Calculated properties

We ran HSE on intermetallic Ta3VIr2 (space group Fmm2) and found that its computed bandgap energy is 0.00 eV.